DD-r²SCAN predicts that $\mathrm{Mg_{Hf}}$-$\mathrm{Nb_{Hf}}$ in monoclinic hafnium oxide (lowest-energy configuration for each charge state) (remark: the pair may not be bound; the supercell may bias an open shell's anisotropy; not checked against measurements) has a lowest principal elastic dipole moment at charge -3 and E$_{F}$ = E$_{v}$ (positive sign: defect expands the lattice) of -0.1 eV, a P$_{2}$ (principal elastic dipole components ordered P$_{1}$ ≤ P$_{2}$ ≤ P$_{3}$, positive = expansive), q = -3, E$_{F}$ = E$_{VBM}$ of 4.7 eV and a P$_{1}$ in the -3 charge state for E$_{F}$ = E$_{v}$ (elastic dipole principal values ordered P$_{1}$ ≥ P$_{2}$ ≥ P$_{3}$, positive for dilatation of the crystal) of 15.9 eV.

DD-r²SCAN predicts that F on O's site next to La on Al's site in alpha-Al2O3 (R-3c) (in its lowest form at each charge) (remark: not checked against measurements) has a lowest principal elastic dipole moment at charge +1 and E$_{F}$ = E$_{v}$ (positive sign: defect expands the lattice) of 26.8 eV, a P$_{2}$ (principal elastic dipole components ordered P$_{1}$ ≤ P$_{2}$ ≤ P$_{3}$, positive = expansive), q = +1, E$_{F}$ = E$_{VBM}$ of 35.4 eV and a P$_{1}$ in the +1 charge state for E$_{F}$ = E$_{v}$ (elastic dipole principal values ordered P$_{1}$ ≥ P$_{2}$ ≥ P$_{3}$, positive for dilatation of the crystal) of 37.3 eV.

hybrid DFT (HSE06) predicts that $\mathrm{B_{Si}}$-$\mathrm{V_{Si}}$ in 3C-silicon carbide (F$\bar{4}$3m, #216) (lowest-energy configuration for each charge state) (remark: the spin is unsure; the pair may not be bound; not checked against measurements) has a lowest principal elastic dipole moment at charge -2 and E$_{F}$ = E$_{v}$ (positive sign: defect expands the lattice) of -7.4 eV, a P$_{2}$ (principal elastic dipole components ordered P$_{1}$ ≤ P$_{2}$ ≤ P$_{3}$, positive = expansive), q = -2, E$_{F}$ = E$_{VBM}$ of -5.6 eV and a P$_{1}$ in the -2 charge state for E$_{F}$ = E$_{v}$ (elastic dipole principal values ordered P$_{1}$ ≥ P$_{2}$ ≥ P$_{3}$, positive for dilatation of the crystal) of -1.5 eV.

DFT (r2SCAN) predicts that $\mathrm{V_{Ga}}$-$\mathrm{H_{i}}$ in zinc blende gallium arsenide (lowest-energy configuration for each charge state) has a lowest principal elastic dipole moment at charge -1 and E$_{F}$ = E$_{v}$ (positive sign: defect expands the lattice) of -6.8 eV, a P$_{2}$ (principal elastic dipole components ordered P$_{1}$ ≤ P$_{2}$ ≤ P$_{3}$, positive = expansive), q = -1, E$_{F}$ = E$_{VBM}$ of -2.2 eV and a P$_{1}$ in the -1 charge state for E$_{F}$ = E$_{v}$ (elastic dipole principal values ordered P$_{1}$ ≥ P$_{2}$ ≥ P$_{3}$, positive for dilatation of the crystal) of -1.1 eV.

hybrid DFT (HSE06) gives $\mathrm{Ti_{Ga}}$-$\mathrm{Zn_{Ga}}$ in monoclinic gallium oxide (lowest-energy configuration for each charge state) (remark: not checked against measurements) a minimum principal component of the elastic dipole tensor for q = 0 (positive = expansive) of 4.9 eV, a P$_{2}$ (q = 0), elastic dipole tensor eigenvalue with P$_{1}$ ≤ P$_{2}$ ≤ P$_{3}$ (positive for expansion) of 5.3 eV and a highest principal component of the elastic dipole tensor, P$_{max}$ (charge state 0, positive for expansion of the host) of 6.0 eV.

DFT (r2SCAN) gives Be on Ga's site next to Sn on Ga's site in wurtzite GaN (P63mc) (in its lowest form at each charge) (remark: not checked against measurements) a minimum principal component of the elastic dipole tensor for q = 0 (positive = expansive) of -1.4 eV, a P$_{2}$ (q = 0), elastic dipole tensor eigenvalue with P$_{1}$ ≤ P$_{2}$ ≤ P$_{3}$ (positive for expansion) of -1.0 eV and a highest principal component of the elastic dipole tensor, P$_{max}$ (charge state 0, positive for expansion of the host) of -0.5 eV.

DFT (r2SCAN) gives O on N's site next to S on N's site in wurtzite AlN (P63mc) (in its lowest form at each charge) (remark: not checked against measurements) a minimum principal component of the elastic dipole tensor for q = 0 (positive = expansive) of 16.7 eV, a P$_{2}$ (q = 0), elastic dipole tensor eigenvalue with P$_{1}$ ≤ P$_{2}$ ≤ P$_{3}$ (positive for expansion) of 19.2 eV and a highest principal component of the elastic dipole tensor, P$_{max}$ (charge state 0, positive for expansion of the host) of 30.6 eV.